Simulation summary

near-interface Ge dangling-bond defect backed by one Ge and two Si at SiO<sub>2</sub> on relaxed Si<sub>0.5</sub>Ge<sub>0.5</sub>(001), 0.9 Å into the Si0.5Ge0.5 from interface 1, total charge 0, reaction: Ge-H + H′2 → Ge-H′ + HH′ by HSE06 (remark: one path at one site in one model; HSE06 and r2SCAN have different tops; this method missed its lab check) -> transition-state energy relative to the isolated neutral passivated site and gas-phase H<sub>2</sub> 2.85 eV
As DB (backed by 2 Ga) near the Al<sub>2</sub>O<sub>3</sub>/GaAs(001) interface (As-terminated GaAs), 0.7 Å into the GaAs from interface 1, the upper As-terminated (001) face of GaAs against Al2O3, total charge 0, reaction: As-H + H′2 → As-H′ + HH′ by r2SCAN (remark: one path at one site in one model; an end point may not be fully relaxed; more than one step, with one saddle converged; not checked against measurements) -> transition-state energy relative to the isolated neutral passivated site and gas-phase H<sub>2</sub> 1.43 eV